Simulation summary

rVV10 predicts that a Sr dopant on a Cs site in cesium potassium palladium hydride CsKPdH4 (space group I-4m2) (1 in 4) (remark: doubtful) has a total spin magnetic moment of the cell of 0.000 μB and a largest local spin magnetic moment μ_spin of 0.000 μB.

r²SCAN gives Ga substituting for Sn in Cs2SnCl3Br (space group I4mm) (1 in 5) (remark: doubtful) a total spin magnetic moment of the cell of 0.111 μB and a largest local spin magnetic moment μ_spin of 0.040 μB.

r²SCAN+D3(BJ) gives a neutral Al vacancy (site 1 of 2) in AlSeO4F (space group P-1) (28-atom cell) a total spin magnetic moment of the cell of 3 μB and a largest local spin magnetic moment μ_spin of 0.525 μB.

mBJ gives Cu substituting for Ge in GeS2 (space group I-42d) (1 in 10) a total spin magnetic moment of the cell of 1 μB and a largest local spin magnetic moment μ_spin of 0.141 μB.

r²SCAN gives a neutral Na interstitial in sodium molybdenum fluoride Na2MoF6 (space group P-31m) (27-atom cell) a total spin magnetic moment of the cell of 7 μB and a largest local spin magnetic moment μ_spin of 1.490 μB.

GGA-PBEsol gives a neutral S-site vacancy (next to 3 La) in barium lanthanum sulfide BaLa2S4 (space group Cmcm) (28-atom cell) (remark: doubtful: the moment doesn't fit the electron count, so bands are partly filled on this k-mesh) a total spin magnetic moment of the cell of 1.111 μB and a largest local spin magnetic moment μ_spin of 0.068 μB.

r²SCAN+rVV10 predicts that a Ni dopant on a Nb site in barium lanthanum niobium oxide Ba2LaNbO6 (space group C2/m) (1 in 4) has a total spin magnetic moment of the cell of 1 μB and a largest local spin magnetic moment μ_spin of 0.299 μB.

r²SCAN gives a Li dopant on a Si site (6-fold site) in BaSi4O9 (space group P-6c2) (1 in 8) a total spin magnetic moment of the cell of 3 μB and a largest local spin magnetic moment μ_spin of 0.342 μB.

LDA predicts that a neutral F-site vacancy in CsNa2H2F (space group Immm) (30-atom cell) has a total spin magnetic moment of the cell of 1 μB and a largest local spin magnetic moment μ_spin of 0.358 μB.

HSE predicts that a Mn dopant on a Ti site (site 1 of 2) in zirconium titanium chromium nitride Zr2Ti4CrN7 (space group I4/mmm) (12.5% Mn) (remark: not the ground state) has a total spin magnetic moment of the cell of 9.269 μB and a largest local spin magnetic moment μ_spin of 4.091 μB.

GGA-PBEsol gives a Ta dopant on a Hf site in hafnium germanate (space group C2/c) (1 in 4) (remark: doubtful: it relaxed to a cell whose proportions differ from the given one's by over 8%) a total spin magnetic moment of the cell of 0.999 μB and a largest local spin magnetic moment μ_spin of 0.651 μB.

r²SCAN predicts that an Er dopant on a Nb site in palmierite-type Ba3Nb2O8 (1 in 4) has a total spin magnetic moment of the cell of 5 μB and a largest local spin magnetic moment μ_spin of 3.174 μB.